Task: estimate the rev-vdW-DF2 result for O2* on Ru(0001) with C5H5 preadsorbed at 1.9 nm⁻² (1.59 nm² of surface per periodic cell) (remark: an adsorbed state may be short-lived).
Answer: net Bader charge on the adsorbate -0.90 e, work function change on adsorption 0.19 eV and highest harmonic wavenumber of the adsorbate 601 cm-1

Q: What does r2SCAN+rVV10 give for atomic Cl adsorbed on α-cristobalite SiO2(101) with 4.9 Si-H per nm² (at an adsorbate coverage of 0.61 per square nanometre) (remark: at best metastable, as a reacted form is lower in r2SCAN+rVV10)?
A: The net Bader charge on the adsorbate is -0.36 e, the vacuum level shift on adsorption is 0.40 eV and the magnitude of the adsorbate's Hirshfeld spin moment is 0.39 μB.